| crystal | symmetry | case | method | remark | result |
|---|---|---|---|---|---|
| Si(100)-(2×1), with one H on each dimer atom | - | O atom (in C3H7O; bonded to C, and to Si of the surface) of reacted acetone (turned into C3H7O (with H from the slab, on Si)), coverage 0.85 per nm² | HSE06 ΔSCF on r2SCAN+rVV10 geometries | not checked against measurements; other products may be lower | core-level O 1s binding-energy shift (relative to O bonded to C in gaseous acetone) -1.78 eV |
| InGaZnO₄ in a low-density amorphous state at 5.53 g/cm³ | - | hydroxyl's O at interstitial H (charge +1) | LAK ΔSCF on r2SCAN geometries | a learned potential made the glass; without the cell's charged background, about 0.2 eV higher per unit of positive charge; some sites aren't minima in HSE06; some sites include a lasting rearrangement of the glass | average O 1s chemical shift from the mean oxygen binding energy in the defect-free film (32 sites) 1.71 eV; ΔBE(O 1s) relative to the O mean in the defect-free film (min of 32 sites) 0.71 eV; O 1s BE shift vs. the defect-free film's O mean (highest of 32 sites) 2.68 eV; mean core-level binding-energy shift ΔE_B of O 1s (5 sites bonded to 1 Ga and 2 Zn, zero at the O average of the defect-free film) 2.27 eV; site-averaged O 1s CLS in 2-fold indium coordination (4 sites, site BE minus mean O BE in the defect-free film) 1.40 eV; mean core-level binding-energy shift ΔE_B of O 1s (5 sites bonded to 2 In and 1 Zn, zero at the O average of the defect-free film) 1.52 eV |
| amorphous mixed oxide of indium, gallium and zinc in the atomic proportions 1:1:2 | - | O atom (neighbours Ga at 1.82 Å (which has 4 O), Zn at 1.90 Å (5 O), Zn at 2.03 Å (4 O), Zn at 2.22 Å (5 O)), no defects, quench #4 | LAK ΔSCF on r2SCAN geometries | not checked against measurements; a learned potential made the glass | O 1s BE shift vs. mean O BE of the defect-free film -0.53 eV |
| hydroxylated α-cristobalite SiO₂(101) (single silanols, 4.9 OH/nm²) | - | O atom (in Cl3H2HfO3Zr; bonded to Zr and Hf) of the adsorbed product of the step Hf-O-H* + ZrCl4 → Hf-O-ZrCl3* + HCl (earlier: HfCl4 binds at O-H and loses Cl as HCl, then H2O replaces the grafted group's Cl with OH, releasing HCl (three times)), adsorbed at a surface density of 0.61 × 10¹⁴ per cm² | PBEsol ΔSCF on r2SCAN+rVV10 geometries | not checked against measurements; the product may have lower forms | XPS chemical shift of O 1s vs. O bonded to 2 H in H₂O(g) -3.37 eV |
| wurtzite ZnO | P63mc | Mg on Zn's site next to Si on Zn's site, charge +2, atom: O with 1 Si at 1.67 Å, 1 Mg at 2.06 Å and 2 Zn at 2.15 Å, 1.7 Å from the defect | HSE06 ΔSCF on r2SCAN geometries | such values missed their lab check | ΔE_B(O 1s) relative to the perfect crystal 2.31 eV |
| monoclinic HfO₂ | P2₁/c, no. 14 | In(Hf)-V(O) pair, charge +1, on the O site with 3 Hf at 2.04 to 2.14 Å, atom: O with 2 Hf at 2.00 to 2.11 Å and 1 In at 2.15 Å, 2.2 Å from the defect | HSE06 ΔSCF on r2SCAN geometries | such values missed their lab check | ΔE_B(O 1s) relative to the same site in the perfect lattice 0.30 eV; O 1s core-level shift with respect to the site-averaged pristine bulk value 0.04 eV |
| amorphous mixed oxide of indium, gallium and zinc in the atomic proportions 2:3:1 | - | O atom (neighbours Ga at 1.87 Å (which has 3 O), Ga at 1.90 Å (5 O), Ga at 1.96 Å (5 O); 3.82 Å from the defect) at an O vacancy holding one H (charge -1; as H on metal; the missing O was bonded to 1 In and 2 Ga; nearest metals Ga at 2.0 Å, In at 2.1 Å, Ga at 2.2 Å, Ga at 2.6 Å and Ga at 3.4 Å) | LAK ΔSCF on r2SCAN geometries | not checked against measurements; a learned potential made the glass; it may ionize in a larger cell; metals trap two of the electrons, and in HSE06 such forms are almost never as stable as charge +1; without the cell's charged background, about 0.2 eV higher per unit of positive charge | O 1s BE shift vs. mean O BE of the defect-free film -0.60 eV |
| amorphous In-Zn oxide (In:Zn = 1:1) | - | O atom (of those within 4 Å) whose 1s level changes most at an O vacancy (charge +2) | r2SCAN ΔSCF | not checked against measurements; a learned potential made the glass; without the cell's charged background, about 0.2 eV higher per unit of positive charge; some sites aren't minima in HSE06; some sites include a lasting rearrangement of the glass | average O 1s chemical shift from the mean oxygen binding energy in the defect-free film (16 sites) 0.27 eV; ΔBE(O 1s) relative to the O mean in the defect-free film (min of 16 sites) -0.66 eV; O 1s BE shift vs. the defect-free film's O mean (highest of 16 sites) 1.23 eV; mean core-level binding-energy shift ΔE_B of O 1s (6 sites bonded to 2 In and 2 Zn, zero at the O average of the defect-free film) 0.35 eV; mean core-level binding-energy shift ΔE_B of O 1s (4 sites bonded to 3 In and 1 Zn, zero at the O average of the defect-free film) 0.35 eV |